{"formula": "W_Si substitutional defect at the (114) symmetric [1-10]-tilt grain boundary in C11b WSi2", "case": "substituting for Si 1.9 Å from the boundary plane, one antisite atom per 0.82 nm²", "xc": "r²SCAN", "remark": "not checked against measurements", "segregation energy from a substitutional site in bulk WSi2 (negative if bound) [eV]": -1.54}